Calculated properties

Formula, Space group, Theory, Result
Ta2VO7, Pnma, r2SCAN+U+rVV10, density 7.78 g/cm3; decomposition energy ΔE_d (compound minus competing phases) 39 meV/atom
U2ZnGa3, P63/mmc, DFT-r2SCAN, density 10.90 g/cm3; decomposition energy ΔE_d (compound minus competing phases) 23 meV/atom; E_coh per atom 3.79 eV/atom; Fermi-level density of states 0.51 per eV per atom
CoTeO3, R-3, r2SCAN+U+rVV10, calculated smallest direct gap 2.65 eV
Ti4Co2N3, P4/mmm, linear response in PBEsol, electron-phonon coupling constant 0.50
WNiSiO6, P-1, r2SCAN+U, atomic volume 11.5 Å^3/atom
Te2Se2O3, P-1, r2SCAN+rVV10, density 4.77 g/cm3; decomposition energy ΔE_d (compound minus competing phases) 52 meV/atom; E_coh per atom 3.38 eV/atom
CuMgAlTe3, P21/c, r2SCAN+rVV10, density 5.05 g/cm3; decomposition energy ΔE_d (compound minus competing phases) 81 meV/atom; E_coh per atom 3.39 eV/atom
Mg5Se3S2, P-1, r2SCAN+rVV10, net magnetization 0.00 μB per atom
(001)-oriented Ga3RuCo3Ca2Ge surface, Pmm2, DFT-r2SCAN, E_surf 1.13 J m-2
Co2Sn2Ge, Cmcm, DFT-r2SCAN, density 7.89 g/cm3; decomposition energy ΔE_d (compound minus competing phases) 184 meV/atom; E_coh per atom 3.83 eV/atom; Fermi-level density of states 0.79 per eV per atom
tetragonal zircon VBiO4, I4_1/amd, DFT-r2SCAN, G 38 GPa; modulus of elasticity 103 GPa
Pd5AgTe, P4/mmm, DFT-r2SCAN, density 10.61 g/cm3; E_coh per atom 3.85 eV/atom; Fermi-level density of states 0.381 per eV per atom
RhPtInSb, Pmma, r2SCAN+rVV10, G 47.8 GPa; modulus of elasticity 130 GPa
Ta2ZrO7, P2_1/c, r2SCAN+rVV10, density 7.95 g/cm3; decomposition energy ΔE_d (compound minus competing phases) 21 meV/atom; E_coh per atom 7.57 eV/atom
SnCaCl6, R-3, DFT-r2SCAN, density 2.90 g/cm3; decomposition energy ΔE_d (compound minus competing phases) 21 meV/atom; E_coh per atom 3.35 eV/atom
Ge5Te3, P-3m1, r2SCAN+rVV10, formation energy from the elements 0.02 eV/atom